Formula  Symmetry  System  Theory  Result
PrLuO3  Pnma  -  DFT (PBE)  mass density 8.19 g/cm^3; E_hull (compound itself excluded from the hull) 15 meV per atom
PdSbO4  Cmmm  -  DFT (r2SCAN)  maximum atomic magnetic moment μ_max 0.49 μ_B; Js 0.00 T; magnitude of the spin polarisation P at the Fermi energy 0.0 %; energy change from FM to the most stable non-FM ordering -18 meV per magnetic atom
Tl4GeTe3  Cc  -  r²SCAN+rVV10  bulk modulus B 25 GPa
LiIrB  P63/mmc  -  DFT (r2SCAN)  mass density 8.42 g/cm^3; E_hull (compound itself excluded from the hull) 329 meV per atom; E_coh 5.21 eV/atom; DOS(EF) 0.18 per eV per atom
monoclinic MgCrP2O7  P2  -  r²SCAN+U  mass density 2.82 g/cm^3; E_hull (compound itself excluded from the hull) 131 meV per atom
tetragonal Ac2NiMnO6  I4/m  double counting: following, kelvin: 600  PBEsol+DMFT at 600 K, paramagnetic  Eg (DMFT, paramagnetic) 2.3 eV; maximum single-axis long-lived local moment of the paramagnetic phase from DMFT 3.0 μ_B; largest DMFT instantaneous local moment m_inst along the spin quantisation axis 3.16 μ_B
monoclinic Cu2Ni6O7(OH)2  C2/m  -  r²SCAN+rVV10  V/N 9 Å³ per atom
rhombohedral KPt3RhO8  R-3m  -  DFT (r2SCAN)  V/N 16 Å³ per atom